With r2SCAN meta-GGA, we obtain for CuInSSe<sub>2</sub>Ti (space group Cmcm, No. 63) a zz component of the Cu electric-field-gradient tensor in its principal axis system of 1.61 ×10²¹ V/m², an EFG asymmetry parameter η at the Cu site of 0.64, an unsigned quadrupole coupling constant (QCC) of Cu of 8.57 MHz, a frequency of the uppermost Cu NQR line of 4.57 MHz, a zz component of the In electric-field-gradient tensor in its principal axis system of 1.99 ×10²¹ V/m² and an EFG asymmetry parameter η at the In site of 0.62. With r2SCAN meta-GGA, we obtain for Pt<sub>3</sub>RhSi<sub>4</sub>Zr<sub>2</sub> (space group P-4m2, No. 115) a zz component of the Zr electric-field-gradient tensor in its principal axis system of 4.29 ×10²¹ V/m², an EFG asymmetry parameter η at the Zr site of 0.12, an unsigned quadrupole coupling constant (QCC) of Zr of 18.2 MHz, a frequency of the uppermost Zr NQR line of 5.46 MHz, a zz component of the Rh electric-field-gradient tensor in its principal axis system of -5.19 ×10²¹ V/m² and an EFG asymmetry parameter η at the Rh site of 0.00. Calculations on RuSrZn<sub>3</sub> (space group Pm-3m, No. 221) with r2SCAN meta-GGA yield a zz component of the Sr electric-field-gradient tensor in its principal axis system of 0.00 ×10²¹ V/m², a zz component of the Ru electric-field-gradient tensor in its principal axis system of 0.00 ×10²¹ V/m², a zz component of the Zn electric-field-gradient tensor in its principal axis system of -9.62 ×10²¹ V/m², an EFG asymmetry parameter η at the Zn site of 0.00, an unsigned quadrupole coupling constant (QCC) of Zn of 28.4 MHz and a frequency of the uppermost Zn NQR line of 8.51 MHz. With r2SCAN meta-GGA, we obtain for MgMoRh<sub>6</sub> (space group P4/mmm, No. 123) a zz component of the Mg electric-field-gradient tensor in its principal axis system of 0.44 ×10²¹ V/m², an EFG asymmetry parameter η at the Mg site of 0.00, an unsigned quadrupole coupling constant (QCC) of Mg of 2.11 MHz, a frequency of the uppermost Mg NQR line of 0.632 MHz, a zz component of the Mo electric-field-gradient tensor in its principal axis system of -0.28 ×10²¹ V/m² and an EFG asymmetry parameter η at the Mo site of 0.00.